With transition-state theory on optB88-vdW//r2SCAN+rVV10, we obtain for the reaction O-[C3H9Si]* + CoCp2 → O-Co(C5H5)* + [C3H9Si]C5H5 (CoCp2 = bis(cyclopentadienyl)cobalt) at a full inhibitor layer of (dimethylamino)trimethylsilane (bound by SiMe3(NMe2) + H* → SiC3H9* + C2H7N; 2.8 per nm²) on amorphous SiO$_{2}$ film surface with an areal OH density of 4.1/nm² (in-plane cell area 1.45 nm², pressure of the gas 10 Pa) (remark: not checked against measurements; from a constrained structure, not a true saddle; one patch of a glass that a learned potential made; the final products' energy is unknown; the slab has a lower form; with estimated vibrations) a log10 of the net turnover frequency in s⁻¹ at 150 °C, neglecting competing reactions of -34.5, a log10 of the net turnover frequency in s⁻¹ at 250 °C, neglecting competing reactions of -28.1 and a log10 of the net turnover frequency in s⁻¹ at 350 °C, neglecting competing reactions of -23.8.

Calculations on the aqueous cleavage of the Hf-O bond of Hf(OH)3-OY(OH)2(H2O) (a cluster model of doped or mixed HfO2) by OH⁻ (extra explicit H2O: 3, etchant: 1 mol/L, reaction type: hydrolysis) with PBE0-D3(BJ)/SMD//B3LYP-D4 (remark: this method missed its lab check; the metal has fewer neighbors than in many solids, so may react far more easily than its film; the metal may hold too few waters; ωB97M-V's barriers on metals are below measured ones; forms with a further bridge, which can be much lower, were left out) yield a Gibbs free energy barrier at 25 °C (largest rise from the reactants or any preceding minimum) of 56.6 kJ/mol and a log10 k (Eyring, per bond, k in s⁻¹, 25 °C, 1 M etchant) of 2.9.

With HISS, we obtain for complex of one oxygen vacancy and 2 hydrogen atoms near the a-Al$_{2}$O$_{3}$/a-InGaZn$_{4}$O$_{7}$ interface (in the amorphous Al$_{2}$O$_{3}$, 0.2 Å away from interface 1) (remark: one site in one model; not checked against measurements) an E$_{bind}$(2 H) referenced to free atoms, positive for binding, q = 0 for both initial and final states of 5.31 eV.

With r2SCAN, we obtain for interstitial O in 4H-SiC (P63mc) (in its lowest form at each charge) (remark: not checked against measurements) a lowest principal value of the elastic dipole tensor for q = -2, E$_{F}$ = E$_{VBM}$ (positive = expansive) of 10.8 eV, a median eigenvalue of P$_{ij}$ for q = -2 and E$_{F}$ = E$_{v}$ (positive = lattice expansion) of 10.8 eV and a largest principal value of the elastic dipole tensor in charge state -2 with the Fermi level at the VBM (positive for lattice expansion) of 21.8 eV.